- KSbO3-type Ir3La3O11: r2SCAN shear modulus 57 GPa, Young's modulus 152 GPa
- Zn2CuPt (Pmmn, no. 59): r2SCAN shear modulus 42 GPa, Young's modulus 116 GPa
- AlZnAsSe (Pmn21, no. 31): r2SCAN shear modulus 37 GPa, Young's modulus 94 GPa
- AlNi3Sc3 (Cmcm, no. 63): r2SCAN shear modulus 40 GPa, Young's modulus 107 GPa
- Rb2TeCl4 (I4/mmm, no. 139): r²SCAN+rVV10 shear modulus 8 GPa, Young's modulus 21 GPa
- CuPt2Ca3 (Pnma, no. 62): r2SCAN shear modulus 24 GPa, Young's modulus 63 GPa
- Sc2SeS2 (C2/m, no. 12): r2SCAN shear modulus 40 GPa, Young's modulus 99 GPa
- V7Mo (R-3m): r2SCAN shear modulus 30 GPa, Young's modulus 85 GPa
- TiPb3O6 (C2/m, no. 12): r2SCAN shear modulus 54 GPa, Young's modulus 145 GPa
- columbium (Im-3m, no. 229): r²SCAN+rVV10 shear modulus 26 GPa, Young's modulus 76 GPa; vs measured: shear modulus 38.2 GPa (polycrystal, 293 K, compact niobium), Young's modulus 104.9 GPa (bcc)
- CuAu-I ordered GaInAs2 (P-4m2, no. 115): r2SCAN shear modulus 36 GPa, Young's modulus 91 GPa
- γ-Zn8Au5 (I-43m, no. 217): r2SCAN shear modulus 48 GPa, Young's modulus 129 GPa
- Sc2S (P4/nmm): r2SCAN shear modulus 50 GPa, Young's modulus 124 GPa
- Ru3Hf5 (P4/mmm, no. 123): r2SCAN shear modulus 88 GPa, Young's modulus 226 GPa
- MgCu6S6 (R-3m, no. 166): r2SCAN shear modulus 26 GPa, Young's modulus 70 GPa
- CrBiCa2O6 (Cmc21, no. 36): r²SCAN+rVV10 shear modulus 35 GPa, Young's modulus 92 GPa